Computed values

Crystal  Space group  Case  Theory  Remark  Result  measured
CsBe₄P₃  P4/mmm, no. 123  -  WC  -  calculated direct gap Eg,dir 0.851 eV  -
Mg5CdTe3Se3  Pmm2  -  PET-OMat-S (machine-learned potential)  -  Debye temperature derived from elastic moduli 291.8 K  -
HfSiC₂  Pmn2₁, no. 31  -  HSE06  doubtful: it includes the strain energy of another functional's geometry  formation enthalpy -0.2 eV per atom  -
gamma-MoC  P-6m2  -  r²SCAN+rVV10  -  density of states within about 0.2 eV of the Fermi energy 0.195 states/eV per atom; average Fermi velocity 5.879 10⁵ m/s  -
ScCoC₂  P4/nmm, no. 129  -  OFR2  -  volume 10 Å^3/atom  -
PdIn2  I4/mcm  -  SevenNet-l3i5 (machine-learned potential)  -  single-crystal elastic constant C44 14.01 GPa; Poisson's ratio (Voigt–Reuss–Hill average) 0.388; longitudinal wave speed cL in a polycrystal 3.131 km s⁻¹; polycrystalline shear wave velocity 1.338 km s⁻¹; Debye temperature derived from elastic moduli 163.2 K  -
MgIn₃Ga₂O₈  Imm2, no. 44  -  BLYP  -  calculated bandgap energy 0.0 eV  -
Zn₃AgAl₂  Pm, no. 6  -  PBEsol+D3(BJ)  -  calculated bandgap energy 0.0 eV  -
Rh₅Ni  P4/mmm, no. 123  uniaxial [001] strain of -1%  HSE06  -  calculated bandgap energy 0.0 eV  -
MgCdGe2P3As  P1  -  r²SCAN  -  low-frequency dielectric constant 12  -
Ca₅As₅P₃  Cm, no. 8  -  LAK  doubtful: it includes the strain energy of another functional's geometry  E_mix (ref. Ca₅P₈ and Ca₅As₈, both C2/m) 2.492 meV per atom  -
Si₇C  Amm2, no. 38  ε_biax = -2% in the (010) plane  PBEsol  -  calculated bandgap energy 0.0 eV  -
TiTa₂W  P4/mmm, no. 123  -  PBEsol  without LO-TO splitting  maximum zone-center phonon frequency (no LO-TO splitting) 241 cm-1  -
HfSiO₄ (hafnium silicate)  P2₁/m, no. 11  -  r²SCAN  -  formation enthalpy -3.3 eV per atom  HfSiO4 (hafnon (zircon structure), I41/amd): formation enthalpy -2050.6 kJ/mol, or -3.5422 eV/atom (298 K, drop solution calorimetry)
Mo2SSe2Te  Pm  -1% biaxial strain in the (001) plane  LDA  -  elastic strain energy 2.930 meV per atom; average of the two in-plane principal stresses (tension taken as positive) -2.274 GPa  -
TaRuRhGa  F-43m  on the lattice of ZrRuRhGa  WC  -  density of states within about 0.2 eV of the Fermi energy 0.993 states/eV per atom; average Fermi velocity 2.300 10⁵ m/s  -